Calculations on BeZnB in F-43m with vdW-DF2 yield a V/N of 10.6 A^3/atom.

With DFT-r2SCAN, we obtain for Ti3O4 in I4/mmm, tetragonal a density of electronic states g(E) within roughly 0.2 eV on either side of the Fermi level of 0.302 states/eV per atom.

Calculations on CsAgC2 in C2/m, monoclinic with AFQMC yield a crystal binding energy relative to isolated atoms of 4.360 eV atom⁻¹.

Calculations on BiSbTi4O11 in Cm, monoclinic with DFT-HSE06 yield a V/N of 12.1 A^3/atom.